Simulation summary

Q: What does an optimally tuned hybrid (PBE-based) give for perovskite KZnF3 [Pm-3m]?
A: The optimally tuned α_SR is 42.2 % and the second central moment of the Wannier function used in the tuning procedure is 0.65 Å².

Q: What does r2SCAN give for Na3LaO3 [Pm-3m, cubic]?
A: The E_f is -2.23 eV per atom.

Task: estimate the r2SCAN result for ZnBe3Te4 [I-42m].
Answer: shear modulus μ 37 GPa and elastic modulus 91 GPa

Q: What does r2SCAN give for Lu5Ni2Bi [I4/mcm]?
A: The density is 10.75 g cm⁻³, the energy relative to competing phases is 9 meV/atom, the cohesive energy is 4.60 eV per atom and the density of states at the Fermi level is 0.93 per eV per atom.